Mg2NiIr3Ge4 (P-4m2) | r2SCAN | electrons per atom (filled shells, Ge 4p) 3.0 | band centre from the Fermi level (filled shells, Ge 4p) -4.62 eV
HfTi5Pd6 (Cmmm) | r2SCAN | electrons per atom (filled shells, Hf 5d) 3.0 | band centre from the Fermi level (filled shells, Hf 5d) -2.63 eV | electrons per atom (filled shells, Ti 3d) 2.8 | band centre from the Fermi level (filled shells, Ti 3d) -1.75 eV | electrons per atom (filled shells, Pd 4d) 9.2 | band centre from the Fermi level (filled shells, Pd 4d) -3.85 eV
CsNaNpTe3 (P21/m) | r2SCAN+rVV10 | electrons per atom (filled shells, Cs 5p) 6.0 | band centre from the valence band top (filled shells, Cs 5p) -8.19 eV | electrons per atom (filled shells, Np 6d) 2.3 | electrons per atom (filled shells, Np 5f) 4.0 | band centre from the valence band top (filled shells, Np 5f) -0.85 eV | electrons per atom (filled shells, Te 5s) 1.7
InGa7Sn2 (Cmmm) | r2SCAN | electrons per atom (filled shells, In 5s) 1.3 | band centre from the Fermi level (filled shells, In 5s) -4.25 eV | electrons per atom (filled shells, In 5p) 1.4 | band centre from the Fermi level (filled shells, In 5p) -4.26 eV | electrons per atom (filled shells, Ga 4s) 1.2 | band centre from the Fermi level (filled shells, Ga 4s) -5.88 eV
RbCuGa2Br8 (P-3) | r2SCAN+rVV10 | electrons per atom (filled shells, Ga 4p) 1.6 | electrons per atom (filled shells, Br 4p) 5.4 | band centre from the valence band top (filled shells, Br 4p) -3.19 eV
CoCu2Al7 (P4/mnc) | r2SCAN | electrons per atom (filled shells, Co 3d) 8.1 | band centre from the Fermi level (filled shells, Co 3d) -2.34 eV | electrons per atom (filled shells, Cu 3d) 9.7 | band centre from the Fermi level (filled shells, Cu 3d) -4.39 eV | electrons per atom (filled shells, Al 3p) 2.2 | band centre from the Fermi level (filled shells, Al 3p) -4.33 eV
KEuVO4 (Cmcm) | r2SCAN | electrons per atom (filled shells, K 3p) 5.9 | band centre from the valence band top (filled shells, K 3p) -14.92 eV | electrons per atom (filled shells, Eu 5d) 0.8 | band centre from the valence band top (filled shells, Eu 5d) -5.77 eV | electrons per atom (filled shells, Eu 4f) 6.8 | band centre from the valence band top (filled shells, Eu 4f) -0.18 eV
Mg7Al13 (P-3m1) | r2SCAN | electrons per atom (filled shells, Al 3p) 2.6 | band centre from the Fermi level (filled shells, Al 3p) -3.70 eV
V4AuSiC2 (P-6m2) | r2SCAN | electrons per atom (filled shells, C 2p) 3.3 | band centre from the Fermi level (filled shells, C 2p) -4.75 eV
MgFe3Ru3P4 (P-6m2) | r2SCAN | electrons per atom (filled shells, Fe 3d) 6.7 | band centre from the Fermi level (filled shells, Fe 3d) -3.01 eV | electrons per atom (filled shells, Ru 4d) 7.5 | band centre from the Fermi level (filled shells, Ru 4d) -3.14 eV | electrons per atom (filled shells, P 3p) 3.7 | band centre from the Fermi level (filled shells, P 3p) -5.35 eV
C10H10FeN4O10 (P-1) | r2SCAN+rVV10 | electrons per atom (filled shells, Fe 3d) 6.2 | band centre from the valence band top (filled shells, Fe 3d) -2.91 eV | electrons per atom (filled shells, C 2p) 1.8 | band centre from the valence band top (filled shells, C 2p) -7.39 eV | electrons per atom (filled shells, O 2p) 4.5 | band centre from the valence band top (filled shells, O 2p) -6.08 eV
NiPdNbTe3 (P21/m) | r2SCAN+rVV10 | electrons per atom (filled shells, Ni 3d) 8.9 | band centre from the Fermi level (filled shells, Ni 3d) -2.12 eV | electrons per atom (filled shells, Pd 4d) 9.3 | band centre from the Fermi level (filled shells, Pd 4d) -3.17 eV | electrons per atom (filled shells, Nb 4d) 4.3 | band centre from the Fermi level (filled shells, Nb 4d) -2.69 eV
YbAsS (Pnma) | r2SCAN | electrons per atom (filled shells, Yb 5d) 1.8 | electrons per atom (filled shells, Yb 4f) 13.5 | band centre from the Fermi level (filled shells, Yb 4f) -0.99 eV | electrons per atom (filled shells, As 4s) 1.6 | band centre from the Fermi level (filled shells, As 4s) -10.37 eV | electrons per atom (filled shells, As 4p) 3.3
La5Rh2O12 (C2/m) | r2SCAN | electrons per atom (filled shells, O 2p) 4.8 | band centre from the valence band top (filled shells, O 2p) -2.66 eV
Y3NiIr (C2/m) | r2SCAN | electrons per atom (filled shells, Y 4d) 2.0 | band centre from the Fermi level (filled shells, Y 4d) -2.06 eV | electrons per atom (filled shells, Ni 3d) 8.9 | band centre from the Fermi level (filled shells, Ni 3d) -1.83 eV | electrons per atom (filled shells, Ir 5d) 8.2 | band centre from the Fermi level (filled shells, Ir 5d) -2.78 eV
FeSb (Pmma) | r2SCAN+rVV10 | electrons per atom (filled shells, Fe 3d) 6.8 | band centre from the Fermi level (filled shells, Fe 3d) -2.84 eV | electrons per atom (filled shells, Sb 5s) 1.8 | band centre from the Fermi level (filled shells, Sb 5s) -9.23 eV | electrons per atom (filled shells, Sb 5p) 3.4 | band centre from the Fermi level (filled shells, Sb 5p) -3.40 eV
Ta6PtGa (Pm-3) | r2SCAN | electrons per atom (filled shells, Ga 4p) 2.5 | band centre from the Fermi level (filled shells, Ga 4p) -3.46 eV
FrInPb (P4/nmm) | r2SCAN | electrons per atom (filled shells, In 5s) 1.3 | band centre from the Fermi level (filled shells, In 5s) -4.89 eV | electrons per atom (filled shells, In 5p) 1.8 | band centre from the Fermi level (filled shells, In 5p) -3.00 eV | electrons per atom (filled shells, Pb 6s) 1.7 | band centre from the Fermi level (filled shells, Pb 6s) -8.22 eV
Na2UTeO7 (Ama2) | r2SCAN | electrons per atom (filled shells, U 6d) 1.7 | band centre from the valence band top (filled shells, U 6d) -3.45 eV | electrons per atom (filled shells, U 5f) 2.5 | band centre from the valence band top (filled shells, U 5f) -1.91 eV | electrons per atom (filled shells, Te 5s) 0.7 | band centre from the valence band top (filled shells, Te 5s) -9.38 eV
Sc2CoAuC (P4/mmm) | r2SCAN | electrons per atom (filled shells, C 2p) 3.6 | band centre from the Fermi level (filled shells, C 2p) -3.80 eV
Cs2Be2O3 (P21/c) | r2SCAN | electrons per atom (filled shells, Cs 5p) 5.9 | band centre from the valence band top (filled shells, Cs 5p) -7.31 eV | electrons per atom (filled shells, O 2p) 5.2 | band centre from the valence band top (filled shells, O 2p) -1.49 eV
YHf2In4 (I4/mmm) | r2SCAN | electrons per atom (filled shells, In 5p) 2.2 | band centre from the Fermi level (filled shells, In 5p) -2.87 eV
Sc4Ru5Ga (P4/mmm) | r2SCAN | electrons per atom (filled shells, Ga 4p) 2.1 | band centre from the Fermi level (filled shells, Ga 4p) -3.32 eV
NaCo(HCO2)3 (C2) | r2SCAN+U | electrons per atom (filled shells, O 2p) 4.8 | band centre from the valence band top (filled shells, O 2p) -3.56 eV
TlCuZrF7 (Cmcm) | r2SCAN+U | electrons per atom (filled shells, Tl 6s) 1.9 | band centre from the valence band top (filled shells, Tl 6s) -1.30 eV | electrons per atom (filled shells, Tl 6p) 0.3 | band centre from the valence band top (filled shells, Tl 6p) -2.95 eV | electrons per atom (filled shells, Cu 3d) 9.1 | band centre from the valence band top (filled shells, Cu 3d) -2.92 eV
Na4Mn2O5 (Fddd) | r2SCAN+U | electrons per atom (filled shells, Mn 3d) 5.0 | band centre from the valence band top (filled shells, Mn 3d) -3.10 eV | electrons per atom (filled shells, O 2p) 5.2 | band centre from the valence band top (filled shells, O 2p) -2.53 eV
Cs3Ac2NpSe6 (C2/m) | r2SCAN+rVV10 | electrons per atom (filled shells, Np 5f) 4.2 | band centre from the valence band top (filled shells, Np 5f) -0.29 eV | electrons per atom (filled shells, Se 4p) 4.8 | band centre from the valence band top (filled shells, Se 4p) -2.24 eV
Pd4Cu (I4/mmm) | r2SCAN | electrons per atom (filled shells, Pd 4d) 9.3 | band centre from the Fermi level (filled shells, Pd 4d) -2.53 eV | electrons per atom (filled shells, Cu 3d) 9.7 | band centre from the Fermi level (filled shells, Cu 3d) -2.14 eV
KCu4As2 (R-3m) | r2SCAN | electrons per atom (filled shells, K 3p) 6.0 | band centre from the Fermi level (filled shells, K 3p) -14.82 eV | electrons per atom (filled shells, Cu 3d) 9.8 | band centre from the Fermi level (filled shells, Cu 3d) -3.01 eV | electrons per atom (filled shells, As 4s) 1.7 | band centre from the Fermi level (filled shells, As 4s) -11.21 eV
C5H13ClN2O2 (P21) | r2SCAN+rVV10 | electrons per atom (filled shells, C 2p) 2.7 | band centre from the valence band top (filled shells, C 2p) -4.52 eV | electrons per atom (filled shells, H 1s) 0.6 | band centre from the valence band top (filled shells, H 1s) -5.38 eV | electrons per atom (filled shells, O 2p) 4.7 | band centre from the valence band top (filled shells, O 2p) -2.37 eV
La12In3Sn (P4/mmm) | r2SCAN | electrons per atom (filled shells, La 5d) 2.3 | band centre from the Fermi level (filled shells, La 5d) -1.09 eV | electrons per atom (filled shells, La 4f) 0.1 | band centre from the Fermi level (filled shells, La 4f) -0.78 eV | electrons per atom (filled shells, In 5s) 1.2 | band centre from the Fermi level (filled shells, In 5s) -5.15 eV
Rb2YBiSe4 (P2/m) | r2SCAN+rVV10 | electrons per atom (filled shells, Se 4p) 4.9 | band centre from the valence band top (filled shells, Se 4p) -1.53 eV